compound & symmetry & method & calculated bandgap energy [eV] \\
\hline
Cu2Mn3Ti(PO4)6 & P1 & r²SCAN+U & 0.98 \\
barium iron scandium oxide Ba2FeScO6 & Fm-3m & HSE06 & 2.16 \\
potassium chromium sulfide K5Cr2S6 & Cc & r²SCAN+rVV10 & 0.47 \\
thallium chromium tin sulfide Tl2Cr2SnS6 & P-31m & HSE06 & 1.31 \\
rubidium potassium palladium sulfide RbKPdS2 & Imm2 & r²SCAN+rVV10 & 1.32 \\
Ca2Zn2Al & Immm & r2SCAN & 0.00 \\
europium manganese rhodium germanide EuMnRhGe2 & I-4m2 & HSE06 & 0.00 \\
thallium copper chromium chloride TlCuCrCl6 & C2 & HSE06 & 2.27 \\